Computed values

We ran LDA on 2D SnS (monolayer, SnS prototype) (in a form with no polar shift, on its own relaxed lattice) (remark: not checked against measurements) and found that its energy relative to the polar phase is 0.58 meV per 4-atom cell.

We ran r²SCAN+rVV10 on a single SnSe sheet adopting the SnS crystal structure (at -1% biaxial strain, in a form with the polar displacement turned along the zigzag axis, on the polar form's lattice) (remark: not checked against measurements) and found that its energy relative to the polar phase is 54.08 meV per 4-atom cell.